Calculated properties

compound	space group	method	largest atomic magnetic moment [Bohr magnetons]	saturation magnetisation μ_0M_s [T]	absolute spin polarisation at the Fermi level [%]	energy change from FM to the most stable non-FM ordering [meV per magnetic atom]
SrLaTi2O6	Imm2, No. 44	r2SCAN+U	0.36	0.10	100	9